First-principles data

Ti₂C in Fd3̄m, -1% isotropic strain within the (001) plane
functional: SevenNet-0 (machine-learned potential)
E_strain: 1.460 meV/atom
avg. in-plane stress (+ = tension): -1.769 GPa

InGaS₂, 2D sheet
functional: PBEsol
remark: doubtful
VBM depth below vacuum: 6.6 eV

Ca2TiZrO6 in P4/mmm
functional: PBEsol
theoretical smallest direct gap: 2.507 eV

Mn₂AuPdNi₄ in Pmmm
functional: MACE-MPA-0 (machine-learned potential)
remark: without LO-TO splitting
highest-frequency Γ mode without LO–TO splitting: 238 cm⁻¹